DFT results

Q: What does HSE06 give for a neutral Y antisite on the In site in InYAl<sub>2</sub>N<sub>4</sub> (P3m1) (+3% biaxial strain in the (0001) plane of the ordered structure, 32-atom supercell)?
A: The calculated max. energy gap near E<sub>F</sub> is 2.712 eV and the calculated energy gap between occupied and unoccupied states is 2.712 eV.

Q: What does HSE06 give for a neutral missing Pb atom (site 1 of 3) in Pb<sub>3</sub>SnSSe<sub>3</sub> (Pmm2) (32-site supercell) (remark: doubtful)?
A: The calculated max. energy gap near E<sub>F</sub> is 0.439 eV.

Q: What does r2SCAN give for CsTiO<sub>6</sub>I (P312)?
A: The calculated max. energy gap near E<sub>F</sub> is 2.518 eV and the calculated energy gap between occupied and unoccupied states is 2.518 eV.

Q: What does PBEsol give for InAl2NP2 (I-4m2)?
A: The calculated max. energy gap near E<sub>F</sub> is 0.316 eV and the calculated energy gap between occupied and unoccupied states is 0.316 eV.

Q: What does HSE06 give for Rb on the Cs site in Cs<sub>2</sub>SrCdAs<sub>2</sub> (P-4m2) (1 out of 8)?
A: The calculated max. energy gap near E<sub>F</sub> is 1.194 eV and the calculated energy gap between occupied and unoccupied states is 1.194 eV.

Q: What does HSE06 give for a neutral O vacancy (4-fold site) in SrAlVO5 (C2/c) (32-atom cell) (remark: doubtful)?
A: The calculated max. energy gap near E<sub>F</sub> is 2.211 eV.

Q: What does DD-r2SCANH give for Cr on the Ti site in beta-Al<sub>2</sub>TiO<sub>5</sub> (Cmcm) (1 out of 6)?
A: The calculated max. energy gap near E<sub>F</sub> is 4.377 eV, the calculated energy gap between occupied and unoccupied states is 4.377 eV, the net spin magnetisation per cell is 2 μ_B and the largest on-site spin moment is 1.760 μ_B.

Task: estimate the r2SCAN+D3(BJ) result for HfSn<sub>3</sub>S<sub>4</sub>Se<sub>4</sub> (P1).
Answer: calculated max. energy gap near E<sub>F</sub> 0.732 eV and calculated energy gap between occupied and unoccupied states 0.732 eV